Calculated properties

r²SCAN run on nickel monosilicide (#225) finished: electronic density of states near the Fermi level (within about 0.2 eV) = 0.536 states/eV per atom, mean magnitude of the group velocity on the Fermi surface = 8.787 10⁵ m/s
EAM (force field) run on B2 nickel monoaluminide (#221), +2% uniaxial strain parallel to [111] (remark: without LO-TO splitting) finished: maximum zone-center phonon frequency (no LO-TO splitting) = 276 1/cm
r²SCAN run on alpha-alane (AlH3), [0001] axis strained by +2%, remaining dimensions unchanged (remark: doubtful) finished: hole effective mass (harmonic mean over directions) = 3.210 mₑ
r²SCAN run on Mn3Ta3Sb2 (#25), (010) plane strained biaxially by +2.4% finished: net spin moment = 1.08 μB per atom